r²SCAN+rVV10 run on C16H26NiO2S4 (P-1) finished: 2p-projected electron count per O site in the occupied bands = 4.1, centroid of the occupied O 2p PDOS (E_VBM = 0) = -6.29 eV, 3p-projected electron count per S site in the occupied bands = 4.2, centroid of the occupied S 3p PDOS (E_VBM = 0) = -3.32 eV
r²SCAN+rVV10 run on triclinic C15H10ClFO2S (#2) finished: distance to the convex hull = 272 meV per atom, atomization energy per atom = 5.16 eV per atom, crystal density = 1.64 g/cm3
r2SCAN meta-GGA run on rhombohedral Zn7Mg2Sr3 (#166) finished: 4d-projected local density of states at the Fermi level per eV per strontium atom = 0.77, 3d-projected local density of states at the Fermi level per eV per zinc atom = 0.006
r2SCAN meta-GGA run on HfZrNi2Cu2In2 (P-4m2) finished: average net Bader charge per Hf atom = 1.50 e, average net Bader charge per Zr atom = 1.47 e, average net Bader charge per Ni atom = -0.88 e, average net Bader charge per Cu atom = -0.58 e, average net Bader charge per In atom = -0.03 e
r²SCAN shifted to the HSE06 gap run on ErTaO4 (C2/c) finished: zero-frequency electronic refractive index = 2.04, high-frequency dielectric constant = 4.17, refractive index n (λ = 589 nm) = 2.08, birefringence in the long-wavelength limit = 0.093, Δn(589 nm) = 0.100, Abbe's number = 44
r2SCAN meta-GGA run on monoclinic Ga2Ca2GeO7 (#4) finished: G = 34.5 GPa, Young modulus = 92.3 GPa, Poisson coefficient = 0.34, crystal density = 4.16 g/cm3, bulk modulus (K) = 93.6 GPa, elastic anisotropy index Aᵁ = 2.1
r²SCAN + spin-orbit coupling run on rhombohedral BeAcH5 (#167) finished: spin splitting of the valence band = 0.00 meV, valence-band spin-splitting strength αv = 0.00 eV Å, conduction-band spin splitting = 0.00 meV, conduction-band spin-splitting coefficient α = 0.00 eV Å
r2SCAN meta-GGA run on tetragonal IrRuCa2Si2 (#115) (remark: metallic, and in good metals electrons carry most of the heat) finished: ratio of bulk modulus to shear modulus = 1.45, longitudinal wave speed cL = 5.11 km/s, shear wave velocity = 3.06 km/s, mean sound velocity vm = 3.39 km/s, T_Debye = 373 K, κ_min = 0.85 W m-1 K-1